Crystal & Space group & Theory & Calculated E$_g$ (one spin channel) [eV] \\
\hline
rhombohedral Co$_4$MnVSi$_2$ & R$\bar{3}$m & HSE06 & 1.62 \\
monoclinic Mo$_{10}$Tl$_3$O$_{30}$ & C2/m & HSE06 & 0.49 \\
monoclinic CoNi$_3$Cs$_2$F$_{12}$ & C2/m & HSE06 & 5.68 \\
rhombohedral Rb$_2$NaC$_2$O$_6$ & R$\bar{3}$m & HSE06 & 7.23 \\